When RbLa4Sb3S2 (space group R3m) is calculated with r²SCAN+rVV10, the volume is 33.4 Å³ per atom. We ran r2SCAN on HfZr3Sn4O12 (space group Pc) and found that its volume is 14.2 Å³ per atom. When CsZn4(BO3)3 (space group P2/c) is calculated with r2SCAN, the energy of formation is -2.14 eV per atom. We ran the study of a defect (r²SCAN, against HSE06's band edges) on B_Si in NaGaSi2N4 (space group I-4) and found that its dopant's formation energy in mid-gap is 2.02 eV. When ScBO3 (scandium borate) (space group Cmcm) is calculated with HSE06, the calculated least direct gap is 6.10 eV. We ran r2SCAN on TaRe2(112) (space group I4/mmm) and found that its surface energy is 3.28 J/m². We ran r2SCAN on Hf5BN3 (space group R-3m) and found that its density is 13.00 g/cm³, its energy above competing phases is 137 meV/atom, its cohesive energy is 7.20 eV/atom and its states at Fermi level is 0.43 per eV per atom. When Zr3Co11Cd2B2 (space group R-3m) is calculated with r2SCAN, the net moment is 0.00 μB per atom. When Mn9Rh2Te9 (space group P-3) is calculated with r2SCAN, the shear modulus is 24 GPa and the Young's modulus is 65 GPa. We ran r²SCAN+rVV10 on In13N8 (space group R3m) and found that its energy of formation is -0.08 eV per atom. We ran HSE06 on Mg12Cd4Se15 (space group I-43m) and found that its calculated least direct gap is 3.14 eV. We ran r2SCAN on MnFe2B3 (space group Cmcm) and found that its density is 6.71 g/cm³, its energy above competing phases is 17 meV/atom, its cohesive energy is 5.52 eV/atom and its states at Fermi level is 0.43 per eV per atom. We ran r2SCAN on Co2ZrIn (space group Fm-3m) and found that its calculated band gap is 0.00 eV. We ran r2SCAN on Li8Al8TiO18 (space group C2/m) and found that its shear modulus is 98 GPa and its Young's modulus is 239 GPa. When CaCuGa (space group Pnma) is calculated with PBEsol, the energy of formation is -0.37 eV per atom. We ran r2SCAN on CuMg14AlO16 (space group Pmmm) and found that its density is 3.84 g/cm³, its energy above competing phases is 55 meV/atom and its cohesive energy is 5.24 eV/atom. We ran r²SCAN+U on ZnNi3O7 (space group R-3) and found that its volume is 10.0 Å³ per atom. We ran HSE06 on MgAl2Si10O24 (space group P1) and found that its calculated band gap is 5.83 eV. When AgZn4S4Cl (space group P213) is calculated with r²SCAN+rVV10, the shear modulus is 21 GPa and the Young's modulus is 53 GPa. We ran r2SCAN on La3Al5SiO14(12-31) (space group P3) and found that its surface energy is 1.32 J/m². When SrCaLaIn5As6 (space group P3m1) is calculated with r²SCAN+rVV10, the density is 5.50 g/cm³, the energy above competing phases is 21 meV/atom and the cohesive energy is 3.70 eV/atom. We ran r2SCAN on a (110)-oriented surface of FeAl (iron monoaluminide) (space group P4/mmm) and found that its surface energy is 1.90 J/m². We ran r²SCAN+rVV10 on Zn3In2Ge3Te9 (space group P3m1) and found that its density is 6.21 g/cm³, its cohesive energy is 2.89 eV/atom and its states at Fermi level is 0.31 per eV per atom. When Mg29Hf6BiN4 (space group P3m1) (no spin) is calculated with r2SCAN, the calculated band gap is 0.00 eV.